Computed values

formula & case & functional & remark & result \\
\hline
metathesis reaction TaBr₅ + AlI₃ → TaBr₄I + AlBrI₂ in the gas phase & - & PBE0-D3(BJ)//ωB97X-D3(BJ) & not checked against measurements & H(products) − H(reactants) at 298 K 2.2 kJ mol⁻¹ \\
a-In–Ga–Zn–O with cation ratio In:Ga:Zn = 1:3:2 & O atom (neighbours Ga at 1.81 Å (which has 4 O), In at 2.11 Å (5 O), In at 2.34 Å (5 O); 2.06 Å from the defect) at an O vacancy (charge +2; the missing O was bonded to 1 In, 1 Ga and 1 Zn; nearest metals Zn at 1.7 Å, Ga at 2.0 Å, In at 2.3 Å, Ga at 2.6 Å and Ga at 2.8 Å) & DFT (r2SCAN) & not checked against measurements; a learned potential made the glass; without the cell's charged background, about 0.2 eV higher per unit of positive charge; with the core hole its sign may differ & initial-state contribution to the O 1s binding energy shift from the average over O atoms in the defect-free film 0.63 eV; defect-induced initial-state shift in the O 1s binding energy of the same atom 1.17 eV \\
gas-phase dissociation Ti(NMe2)2(OH)2⁺ → Ti(NMe2)(OH)2 + NMe2⁺ & - & ωB97M-V//ωB97X-D3(BJ) & not checked against measurements; a ground state's spin is unsure; the ion is taken intact, though it has a lower isomer & dissociation energy (T = 0 K) 4.72 eV \\
a 6-atom Ni cluster on bare GaN(10-10) & unreacted with the surface & rev-vdW-DF2 & the same calculation in r2SCAN+rVV10 missed its lab check; the flat form isn't level & energy of the heaped or upright form less the flat-lying form 0.17 eV \\
alpha-quartz SiO₂ & silver dopant on a silicon site, lowest-energy configuration for each charge state & hybrid DFT (HSE06) & the supercell may bias an open shell's anisotropy; not checked against measurements & change in defect formation energy at -1.5% volumetric strain under hydrostatic deformation, charge state -2, Fermi level at the VBM 68 meV; change in defect formation energy at +1.5% volumetric strain under hydrostatic deformation, charge state -2, Fermi level at the VBM -69 meV; E_form(ε_biax = -2%) − E_form(ε_biax = 0), (001) plane, q = -2, EF = EV 219 meV; E_form(ε_biax = +2%) − E_form(ε_biax = 0), (001) plane, q = -2, EF = EV -234 meV; change in defect formation energy at -1% strain under uniaxial stress along [100] for charge state -2, most favorable orientation, Fermi level at the VBM 29 meV; change in defect formation energy at +1% strain under uniaxial stress along [100] for charge state -2, most favorable orientation, Fermi level at the VBM -95 meV \\
the aqueous cleavage of the Si-N bond of SiF3-NHSiH3 (a cluster model of silicon nitride) by HF & 3 further explicit waters, etchant at 1 mol/L, associative path & DLPNO-CCSD(T)/CBS//B3LYP-D4 plus ωB97M-V/SMD solvation & this method missed its lab check; the change with temperature is unreliable; ωB97M-V's Si-N barriers are far below those from measured etch rates & log10 of the per-bond transition state theory rate in s⁻¹ at 80 °C in 1 M etchant 5.3 \\
oxygen interstitial (O_i) in a-InGaZnO₄ quenched at a rate of 3 K/ps & at a site where it rests at charge 0 as a peroxide ion, with O bonded to Ga at 1.89 Å, Zn at 2.01 Å, Ga at 2.27 Å, and O bonded to Ga at 1.96 Å, Zn at 2.26 Å & DD-PBE0 & a learned potential made the glass; not checked against measurements, and a related check on crystals missed; one site in one model & E_CBM - E(0/-2) 1.40 eV; E(0/-2) - E_VBM 2.12 eV \\
IrCl(CO)₃* + Zn(C₂H₅)* → Zn(C₂H₅)Cl* + Ir(CO)₃* on Ir(111) & - & harmonic transition-state theory on optB88-vdW//rev-vdW-DF2 & the same calculation in rev-vdW-DF2 missed its lab check on barriers; no saddle, and the path may rise further & 200 °C forward rate constant per site at unit coverages, log10(k/s⁻¹) 13.0; 300 °C forward rate constant per site at unit coverages, log10(k/s⁻¹) 13.1; 400 °C forward rate constant per site at unit coverages, log10(k/s⁻¹) 13.1 \\
the gas-phase reaction Mg(tBu)2 → MgH(tBu) + Me2C=CH2 & - & ωB97M(2)//PBE0-D3(BJ) & not checked against measurements & enthalpy of activation, ΔH‡, at T = 298 K for one step 143.9 kJ mol⁻¹ \\
regular O site near the interface between amorphous InGa₃Zn₂O₈ and amorphous HfO₂ on top of it & 2.0 Å into the amorphous HfO2 from interface 1, total charge +1, reaction: O-H → H on another O, sought towards the channel's middle & DFT (r2SCAN) & one path at one site in one model; the reactants have a lower arrangement; not checked against measurements & forward energy barrier 0.39 eV \\
isolated Ni adatom on Ni(111) biaxially compressed by 1.5% & - & transition-state theory on RPBE & not checked against measurements & jump rate per path along the easiest diffusion direction at 25 °C 6.6e+10 s⁻¹ \\
formation of surface-bound cyclopentadienyl and SiH from adsorbed cyclo[CH(SiH)CHCHCHCH] on the Si termination of tetragonal MoSi₂(112) & - & harmonic transition-state theory on RPBE//rev-vdW-DF2 & the surface itself rearranges; the saddle has no imaginary mode on a rigid slab & log10 k_fwd (s⁻¹) at 200 °C 12.4; log10 k_fwd (s⁻¹) at 300 °C 13.0; log10 k_fwd (s⁻¹) at 400 °C 13.1; log₁₀(k_−1/s⁻¹), reverse step, per site with θ = 1 for each reacting adsorbate, T = 300 °C 12.0 \\